Computed values

β-Si3N4 (space group P63/m), C on Si's site next to interstitial O, charge -2, C1 symmetry, local vibrational mode: the highest of 2 found about its light atoms, shared by the defect's O and C by r2SCAN meta-GGA (remark: further local modes may be missing) → harmonic isotope shift ν(¹³C) − ν(¹²C) for substitution of the defect C atom -39.4 cm-1, isotopic shift in harmonic frequency when the defect's ¹⁶O is replaced by ¹⁸O -34.0 cm-1
amorphous 3:1:2 indium-gallium-zinc oxide, O atom (neighbours Ga at 1.88 Å (which has 4 O), Zn at 1.96 Å (4 O), In at 2.22 Å (6 O), In at 2.33 Å (5 O); 4.13 Å from the defect) at an O vacancy holding one H (charge 0; as H on metal; the missing O was bonded to 2 In, 1 Ga and 1 Zn; nearest metals Zn at 1.9 Å, Ga at 2.0 Å, In at 2.1 Å, In at 2.2 Å and Ga at 3.7 Å) by LAK on r²SCAN geometries (remark: a learned potential made the glass; it may ionize in a larger cell; this form is never the stable one in HSE06) → site-projected s spin magnetisation (PAW sphere) 0.006 electrons, n_p↑ − n_p↓ within the atomic PAW sphere 0.037 electrons
AlFI₂ on the Al-terminated (110) surface of Al₃Ta by RPBE//rev-vdW-DF2 (remark: the same calculation in rev-vdW-DF2 missed its lab check) → adsorption energy ΔE_ads (exothermic negative) -1.73 eV, E_f (vs. Al(s), HF(g), HI(g), H₂(g)) -4.68 eV
hydrogen interstitial (H_i) in a-In-Ga-Zn-O with In:Ga:Zn = 1:2:1, number of atoms: 171, sample index: 5, Fermi level: CBM, reference: ½H₂ by r2SCAN meta-GGA (remark: a learned potential made the glass; not checked against measurements) → min. E_f over sites (charge state +1) -0.79 eV, most-stable-site formation energy (charge -1, only hydridic H counted at -1) 0.29 eV
formation of GeHF(SiH₃)₂ and GeH₄ from HF and GeH(GeH₃)(SiH₃)₂ in aqueous solution, non-ionized species at 1 mol·L⁻¹ in pure water, solvent not modeled explicitly by DLPNO-CCSD(T)/CBS//B3LYP-D4 plus ωB97M-V/SMD solvation (remark: checked against only a few measurements; the continuum hydrates HF too weakly) → Gibbs free energy change for the reaction at 25 °C 0.7 kJ mol⁻¹
amorphous In-Ga-Zn oxide (In:Ga:Zn = 1:3:2), O atom (bonded to 2 Ga and 1 Zn at 1.84 to 2.04 Å), defect-free, quenched sample 1 by HSE06 on r²SCAN geometries (remark: such values missed their lab check; a learned potential made the glass) → C_Q(¹⁷O) -5.45 MHz
SiI₃N(CH₃)₂(ads) → N(CH₃)₂(ads) + SiI₃(ads) on Si-terminated t-WSi₂(112) by rev-vdW-DF2 (remark: not checked against measurements) → energy change of the surface reaction, each species adsorbed on its own -1.17 eV
A15 Mo₃Ga (space group Pm3̄n), r2SCAN-relaxed structure by PBEsol + Boltzmann transport with a constant mean free path (remark: not checked against measurements) → transverse orbital magnetoresistance ratio averaged over three axes for field times mean free path of 100 T nm 1.6 %, transverse orbital magnetoresistance ratio averaged over three axes for field times mean free path of 1000 T nm 35 %, longitudinal orbital MR (three-axis average, field × mean free path = 100 T nm) 0.30 %, longitudinal orbital MR (three-axis average, field × mean free path = 1000 T nm) 3.3 %
B1 HfN by r²SCAN + Boltzmann transport (remark: this method missed its lab check) → ρ_ph(295 K) 15.3 μΩ-cm, ρ_ph(373 K) 20.2 μΩ-cm, ρ_ph(673 K) 38.3 μΩ-cm
hydrolysis of the In–N bond in the InN cluster model InCl₂(H₂O)-NH₂ by H2O in aqueous solution, hydrolyzed in pure water, 3 more waters included explicitly by ωB97M-V/SMD//B3LYP-D4 (remark: this method missed its lab check; the metal has fewer neighbors than in many solids, so may react far more easily than its film; the metal may hold too few waters; ωB97M-V's barriers on metals are below measured ones) → ΔG‡ at 25 °C (maximum rise in G from the reactants or any prior minimum) 52.8 kJ mol⁻¹, base-10 logarithm of the per-bond Eyring rate (s⁻¹) in neat water at 25 °C 3.5
tetragonal Al₃Zr (space group I4/mmm), random distribution of interstitial oxygen, D023 phase, concentration of 2.9 per 100 lattice sites by r²SCAN on PBEsol geometries → Fermi-level DOS per atom 0.27 states/(eV atom)
α-quartz SiO2(0001) with 9.7 F per nm², recoil ejection of SiF2 from the surface, kick along the outward normal to the group SiF2 as a whole, which has 2 Si-O bonds to the surface and whose Si lies 1.29 Å below the highest atom, 1.44 nm² cell at 0 K, one trajectory after a recoil of 17.83 eV by r²SCAN molecular dynamics (remark: may be off, as the trajectory didn't conserve energy well) → E_k of SiF₂ normal to the surface (t = 7.5 fs) 15.13 eV, E_k of SiF₂ normal to the surface (t = 16.46 fs) 10.20 eV, E_k of SiF₂ normal to the surface (t = 26.15 fs) 5.85 eV, E_k of SiF₂ normal to the surface (t = 42.21 fs) 1.57 eV, E_k of SiF₂ normal to the surface (t = 79.44 fs) 0.30 eV, E_k of SiF₂ normal to the surface (t = 157.06 fs) 0.12 eV